Task: estimate the HSEsol result for the (10-10) surface plane of MgYAl in P63/mmc, no. 194 (4.4 Å thick).
Answer: work function φ 3.17 eV

Q: What does DFT-PBEsol give for the (100) surface plane of Cu2InFeSe4 in I-42m, no. 121 (5.6 Å thick)?
A: The work function φ is 4.97 eV.

Task: estimate the DFT-r2SCAN result for the (010) surface of Zr6FeCo5 in Cmmm (6.7 Å film).
Answer: work function φ 3.97 eV

Q: What does DFT-HSE06 give for the (010) surface of Pt3Si in C2/m (3.9 Å film)?
A: The work function φ is 5.12 eV.